With rev-vdW-DF2, we obtain for the elementary step H2* → 2H* on Mo(321) with an I precoverage of 6.3 × 10¹⁴ atoms/cm² (A = 1.11 nm²) (remark: not checked against measurements; an adsorbed state may be short-lived) an energy of reaction with all species adsorbed separately of -1.15 eV.

Calculations on the reaction HfHCp(NH)Cl* → HfCp(NH)Cl* + H* on Hf/N-terminated HfN(100) with RPBE//rev-vdW-DF2 (remark: this method puts whole depositions too far uphill) yield an energy of reaction with all species adsorbed separately of 0.47 eV.

With optB88-vdW//rev-vdW-DF2, we obtain for the reaction CH3C(C)CH3* → CH3C(C)CH2* + H* on Al-terminated D023-ZrAl3(110) (remark: not checked against measurements) an energy of reaction with all species adsorbed separately of 0.18 eV.

With RPBE//rev-vdW-DF2, we obtain for the reaction Al(N(CH3)2)I2* → AlI2* + N(CH3)2* on Al/Cu-terminated η2-CuAl(001) (axes b < c < a) (remark: this method puts whole depositions too far uphill) an energy of reaction with all species adsorbed separately of 0.45 eV.

Calculations on splitting of chemisorbed AlH(CH3)2Cl into adsorbed Al(CH3)2Cl and a hydrogen adatom on Al-terminated Ni2Al3(10-11) with optB88-vdW//rev-vdW-DF2 (remark: this method puts whole depositions too far uphill) yield an energy of reaction with all species adsorbed separately of -0.01 eV.

Calculations on the dissociation of adsorbed Si2H6 into adsorbed SiH3SiH2 and H on Cl-precovered Rh(211) (5.6 Cl atoms per nm²) (A = 1.07 nm²) with RPBE//rev-vdW-DF2 (remark: not checked against measurements; an adsorbed state may be short-lived; only a state on top of the layer, and a chemisorbed one may have been missed; it may split as it lands; a bond is so stretched that an adsorbate may be little more than its pieces) yield an energy of reaction with all species adsorbed separately of -0.99 eV.

With rev-vdW-DF2, we obtain for the reaction SiH3Cl* → SiH3* + Cl* on Si-terminated tetragonal MoSi2(112) precovered with 16.9 F per nm² (1.24 nm² cell) (remark: not checked against measurements; the surface itself rearranges; the layer rearranges into a higher form than its reference, and a lower one may exist; the layer has a lower arrangement that the search missed; may include a further rebuilding of the surface) an energy of reaction with all species adsorbed separately of 1.35 eV.

With rev-vdW-DF2, we obtain for the elementary step HCOOH* → CHOH* + O* on PF3-covered Ru(0001) with 2.9 preadsorbed PF3 per nm² (A = 1.02 nm²) (remark: not checked against measurements; an adsorbed state may be short-lived) an energy of reaction with all species adsorbed separately of -0.48 eV.

Calculations on the reaction Al-O + HF → Al-F + H-O of one molecule with one Al-O bond in glassy LaAlO3 (at a representative 1.77 Å Al–O bond, attacked Al coordinated by 4 O, leaving O by 1 Al and 3 La at 98°, 101° and 139° to the bond) with rev-vdW-DF2 on r2SCAN+rVV10 geometries (remark: the same calculation in r2SCAN+rVV10 missed its lab check on reaction energies; a learned potential made the glass; other bonds change too; the search is unsure in glasses with a metal; the molecule falls apart with no barrier; the attacked bond doesn't fully break; includes a lasting rearrangement of the glass) yield an energy of reaction from the separated gas molecule and glass, negative when energetically favored of -0.02 eV.

Calculations on the reaction MoO2Br2* → MoOBr2* + O* on Si-terminated Mo5Si3(110) with rev-vdW-DF2 (remark: this method puts whole depositions too far uphill) yield an energy of reaction with all species adsorbed separately of -1.03 eV.

Calculations on the surface reaction between Zn(C2H5)* and WOF4* giving Zn(C2H5)F* and WOF3* on tungsten (110) with r2SCAN+rVV10//rev-vdW-DF2 (remark: this method puts whole depositions too far uphill; an adsorbate has partly split) yield an energy of reaction with all species adsorbed separately of -0.60 eV.

With rev-vdW-DF2//r2SCAN+rVV10, we obtain for the reaction CH2* → CH* + H* (decomposition of an adsorbed fragment; the group's H moves to a surface Ge atom that is bonded to its site) bridging neighbouring atoms of two dimers in one row (Ge and Ge) on (001)-(2×1) surface of Ge, clean away from the reaction site (surface supercell of 2.56 nm²) (remark: not checked against measurements; other bonds change too; the surface rearranged as it relaxed) a net energy change on reaction, ΔE of 0.72 eV.

Calculations on N2H4(ad) → NH2NH(ad) + H(ad) on Cp/Ir(111) (Cp precoverage 1.9 × 10¹⁴ cm⁻²) (A = 1.61 nm²) with r2SCAN+rVV10//rev-vdW-DF2 (remark: not checked against measurements; the layer has a lower arrangement that the search missed) yield an energy of reaction with all species adsorbed separately of -0.36 eV.

Calculations on the reaction Si-O + HCl → Si-Cl + H-O of one molecule with one Si-O bond in glassy Hf2Si2O5N2 (at one 1.58 Å bond of the attacked SiO4 unit, selected for low transition-state energy, the leaving O bridging 1 Si and 1 Hf at an angle of 139°) with rev-vdW-DF2 on r2SCAN+rVV10 geometries (remark: the same calculation in r2SCAN+rVV10 missed its lab check on reaction energies; a learned potential made the glass; other bonds change too; the search is unsure in glasses with a metal; the molecule splits at another bond first; the attacked bond doesn't fully break) yield an energy of reaction from the separated gas molecule and glass, negative when energetically favored of 0.53 eV.

Calculations on the NiSi(010) surface step SiHCl3(ad) → SiCl3(ad) + H(ad) (Ni/Si-terminated, cell edges b < a < c) with RPBE//rev-vdW-DF2 (remark: not checked against measurements) yield an energy of reaction with all species adsorbed separately of -0.63 eV.

With PBE0-D3(BJ) on r2SCAN+rVV10 geometries, we obtain for the reaction Ge-Ge + H2O → Ge-OH + H-Ge of one molecule with one Ge-Ge bond in amorphous GeSe (at one 2.5 Å bond picked as typical, with the attacked Ge bonded to 2 Se and 2 Ge, and the leaving Ge to 2 Se and 2 Ge at angles of 92°, 99° and 144° to the bond) (remark: the same calculation in r2SCAN+rVV10 missed its lab check on reaction energies; a learned potential made the glass) an energy of reaction from the separated gas molecule and glass, negative when energetically favored of 0.73 eV.

With rev-vdW-DF2, we obtain for the reaction TaCp2* → Ta(Cp)* + (Cp)* on N-terminated ε-TaN(10-11) (remark: this method puts whole depositions too far uphill) an energy of reaction with all species adsorbed separately of -0.14 eV.

With RPBE//rev-vdW-DF2, we obtain for adsorbed CH3CH2CH → adsorbed CH3CH2C + adsorbed H on θ-CuAl2(101) with Al/Cu termination (remark: not checked against measurements) an energy of reaction with all species adsorbed separately of 0.43 eV.

With r2SCAN+rVV10//rev-vdW-DF2, we obtain for the reaction [CH3][N]1[Si]2[N]([CH3])[C]12[CH3]* → cyclo[C(CH3)(NCH3)N(CH3)Si]* on Co(0001) (remark: not checked against measurements) an energy of reaction with all species adsorbed separately of 0.94 eV.

With RPBE//rev-vdW-DF2, we obtain for the reaction CCC* → C2* + C* on Al/Ru-terminated RuAl(110) (remark: not checked against measurements) an energy of reaction with all species adsorbed separately of -0.20 eV.

Calculations on the reaction Zr-O + H2S → Zr-SH + H-O of one molecule with one Zr-O bond in glassy ZrO2 (averaged over 3 representative bonds) with r2SCAN+rVV10 (remark: this method missed its lab check on reaction energies; a learned potential made the glass; the search is unsure in glasses with a metal; many such bonds gave no path; at some sites the attacked bond doesn't fully break) yield an energy of reaction from the separated gas molecule and glass, negative when energetically favored of 1.26 eV.

With RPBE//r2SCAN+rVV10, we obtain for the etch step F2(g) → F (on 1 Ge) + F (on 1 Si) (F2 breaking its F-F bond) on clean Si0.5Ge0.5(100)-p(2×2) with buckled dimers (in-plane cell area of 1.22 nm²) (remark: not checked against measurements; one random arrangement of the alloy) a relative energy of the product (separated reactants = 0) of -7.17 eV.

Calculations on the etch step (*C)3Si• + ClF3(g) → (*C)3SiF + ClF2(g) (the dangling bond taking F from ClF3) on 4H-SiC(0001), with one H on each top Si atom (0.98 nm² cell) with rev-vdW-DF2//r2SCAN+rVV10 (remark: not checked against measurements; a structure isn't fully relaxed; on the hexagonally stacked one of this polytype's two terraces) yield a relative energy of the separated products (separated reactants = 0) of -4.34 eV.

With r2SCAN+rVV10, we obtain for the reaction Si-H + CH3OH → Si-OCH3 + H2 of one molecule with one Si-H bond in hydrogenated amorphous silicon carbide (a-SiC:H, 42 at.% H, Si40C44H60 cell) (one representative 1.49 Å bond, attacked Si coordinated by 1 H and 3 C, leaving H by 1 Si) (remark: this method missed its lab check on reaction energies; the glass is a bond-switching model) a reaction energy ΔE (from the isolated molecule and bare glass, byproduct released as gas, negative if favorable) of -0.47 eV.

With rev-vdW-DF2, we obtain for Rh(CO)2* dissociation to Rh(CO)* and CO* on Al–Rh-terminated RhAl(110) with an adlayer of 11.9 Al atoms nm⁻² (A = 1.01 nm²) (remark: this method puts whole depositions too far uphill; the surface itself rearranges) an energy of reaction with all species adsorbed separately of -0.47 eV.

With r2SCAN+rVV10//rev-vdW-DF2, we obtain for splitting of chemisorbed CO2 into adsorbed CO and an oxygen adatom on Al-terminated NiAl(100) (remark: not checked against measurements) an energy of reaction with all species adsorbed separately of -0.74 eV.

With RPBE//rev-vdW-DF2, we obtain for the reaction C2* → 2 C* on Si-terminated HfSi(210) (axes b < c < a) (remark: not checked against measurements; the surface itself rearranges) an energy of reaction with all species adsorbed separately of 1.08 eV.

Calculations on the etch step OH(g) → OH (on the site's own Si and its neighbour Si), with the surface's Si-Si parted (the first reaction of OH• near the Si-Si back bond of (*Si)(*SiH)2Si(OH)) on Si(110) terminated with one H per outermost Si atom (cell area 1.25 nm²) with RPBE//r2SCAN+rVV10 (remark: not checked against measurements) yield an energy of reaction, separated reactants to product of -1.55 eV.

With r2SCAN+rVV10, we obtain for the reaction Ti-O + HCl → Ti-Cl + H-O of one molecule with one Ti-O bond in glassy SrTiO3 (minimum from a search over such bonds) (remark: this method missed its lab check on reaction energies; a learned potential made the glass; the search is unsure in glasses with a metal; the attacked bond doesn't fully break; includes a lasting rearrangement of the glass) an energy of reaction from the separated gas molecule and glass, negative when energetically favored of -1.56 eV.

Calculations on CH3CCH* → CH3CC* + H* on Co/Si-terminated CoSi2(110) with optB88-vdW//rev-vdW-DF2 (remark: not checked against measurements) yield an energy of reaction with all species adsorbed separately of 0.94 eV.

With RPBE//rev-vdW-DF2, we obtain for the reaction Ti(N(CH3)2)2Cl* → Ti(N(CH3)2)2* + Cl* on Si/Ti-terminated Ti5Si3(0001) (remark: this method puts whole depositions too far uphill; the program warned about an electronic state) an energy of reaction with all species adsorbed separately of -0.17 eV.

Calculations on the reaction In-O + NH3 → In-NH2 + H-O of one molecule with one In-O bond in glassy InGaZnO4 (averaged over 3 representative bonds) with r2SCAN+rVV10 (remark: this method missed its lab check on reaction energies; a learned potential made the glass; the search is unsure in glasses with a metal; at some sites the attacked bond doesn't fully break) yield an energy of reaction from the separated gas molecule and glass, negative when energetically favored of 1.48 eV.